1. B for Si in plane 3 (site 2, with 4 Si as neighbours) at a contact of amorphous Ti0.50Si0.50 on Si, sample 26: a tunnelling model on r2SCAN (VASP, relaxed) log10 of the contact resistivity in Ω cm² -8.95
2. substitutional In on Si site 4 of plane 3, with 4 Si nearest neighbors, in sample 3 of an amorphous Ti0.33Si0.67 contact to Si: a tunnelling model on r2SCAN (VASP, relaxed) log10 of the contact resistivity in Ω cm² -9.39
3. Si-site S at the junction of amorphous Ti0.50Si0.50 with Si (wide sample no. 4, plane 1, site no. 7, local environment: 4 Ti, 3 Si): a tunnelling model on r2SCAN (VASP, unrelaxed) log10 of the contact resistivity in Ω cm² -9.38